1. Cd4S3Se in Amm2, +3% uniaxial strain along [010]: Stillinger-Weber (force field) energy relative to the unstrained structure 6.586 meV per atom, uniaxial stress (+ tensile, − compressive) 2.751 GPa